When anatase TiO2:Hf (1 Hf_Ti per 16 f.u.) (stress-free P-4m2 crystal, ideal anatase frame, a no longer than b) is calculated with DFT-PBEsol (remark: the same calculation in r2SCAN+rVV10 missed its lab check), the soft TO mode frequency for E ∥ a is 106 cm⁻¹, the polar soft-mode frequency ω_SM along b is 106 cm⁻¹, the soft phonon frequency for polarization along c is 315 cm⁻¹, the soft-mode fraction of the ionic dielectric constant along a is 0.13, the proportion of the ionic dielectric response along b arising from the soft phonon is 0.13 and the soft-mode fraction of the ionic dielectric constant along c is 0.55.
We ran ωB97M-V/SMD//B3LYP-D4 on the aqueous-phase F⁻ attack that cleaves the Si–N bond of the SiN_x model cluster Si(NH2)2F-NH2 (explicit solvation by 3 further H2O, 1 mol dm⁻³ etchant, associative mechanism as an alternative to the lowest route found) (remark: this method missed its lab check; ωB97M-V's Si-N barriers are far below those from measured etch rates) and found that its overall free-energy barrier ΔG‡ (25 °C, largest climb from the reactants or any earlier minimum) is 81.3 kJ mol⁻¹.